DFT results

With r²SCAN, we obtain for the niobium platinum silicide NbPtSi (Pnma) a free-carrier plasma energy without interband screening of 2.88 eV, a lowest of the three principal unscreened plasma energies of 2.61 eV, a lowest plasmon excitation energy of 21.65 eV, a percentage of solar radiation absorbed by an opaque slab of 48 %, a visible light transmittance of a 10 nm film of 21 % and an energy width ΔE of the hyperbolic window of 0.00 eV.